NbRuIrCo (space group Pmmm), at 6 GPa; optB88-vdW; cell volume per atom 13.8 A^3/atom
barium yttrium oxide (BaY2O4) (space group Cmcm, No. 63), lattice fixed to that of BaLa2O4; HSE06; calculated direct gap E_g,dir 4.601 eV
In3AuBa2 (space group Cm, No. 8), -3% isotropic strain within the (001) plane; r²SCAN (remark: without LO-TO splitting); highest-frequency Γ mode without LO–TO splitting 153 cm⁻¹
Ga2Mg4BaSi (space group P4/mmm, No. 123); PBEsol; lowest ω_opt(Γ) (< 0 if imaginary) 85.28 cm⁻¹
Na4Br3I (space group I-42m, No. 121); r²SCAN (remark: doubtful); direction-averaged hole mass m_h (harmonic mean) 2.997 m₀
CdHg3SSeTe2 (space group Amm2); PBEsol; ΔE_f -0.23 eV/atom
Pb9Te2Se (space group C2/m, No. 12); r2SCAN+SOC (remark: doubtful: it includes the strain energy of another functional's geometry); ΔE_f -0.10 eV/atom
NbPt3 (space group Pm-3m); WC; calculated band gap 0.00 eV
Ti2Se3 (space group R-3c), +1% biaxial strain in the (0001) plane; HISS; cell volume per atom 21.2 A^3/atom
anduoite (ruthenium diarsenide), +3% [001] uniaxial strain; r²SCAN (remark: without LO-TO splitting); highest-frequency Γ mode without LO–TO splitting 300 cm⁻¹
YLa2Ga3 (space group P4/mmm); r²SCAN; cell volume per atom 25.4 A^3/atom
Cd3Zn2S4Se (space group R3m); PBEsol; elastic stiffness coefficient c13 44.54 GPa; elastic stiffness coefficient c33 117.0 GPa; elastic stiffness coefficient c44 16.83 GPa; ν_VRH 0.353; aggregate compressional wave velocity V_P 4.320 km/s; v_t (polycrystal) 2.058 km/s
Ge4Se2STe (space group Cmmm, No. 65); LDA; lowest ω_opt(Γ) (< 0 if imaginary) -103.6 cm⁻¹
Ge2Si (space group P-3m1, No. 164), +0.75% isotropic strain within the (0001) plane; HSE06; calculated direct gap E_g,dir 1.092 eV
B4PAsSb2 (space group Pmm2, No. 25); LDA; lowest ω_opt(Γ) (< 0 if imaginary) 114.9 cm⁻¹
WAu2 (space group Immm); PET-OMat-S (machine-learned potential) (remark: without LO-TO splitting); highest-frequency Γ mode without LO–TO splitting 145 cm⁻¹